DFT results

* ordered Hf0.25Zr0.25Ti0.5NiSi (Cm): DFT (r2SCAN) (remark: doubtful: two programs disagree under PBEsol) Hf–neighbour distance averaged over the 12 closest atoms 2.942 Å